r2SCAN+rVV10 predicts that one Ne atom on suspended 1H-MoS2 monolayer with a closest-spaced top–bottom pair of S vacancies (remark: r2SCAN+rVV10 missed its lab check on the few such cases measured; bonds of the sheet break open; assumes that the spin changes freely) has a permeation barrier from the physisorbed state of 6.12 eV.
RPBE-D3(0) on r2SCAN+rVV10 geometries gives one H2O molecule on free-standing graphene with a four-atom hole (one C and its three neighbours) (remark: r2SCAN+rVV10 missed its lab check on the few such cases measured; assumes that the spin changes freely; partly strain, at r2SCAN+rVV10's lattice constant) a permeation barrier from the physisorbed state of 3.67 eV.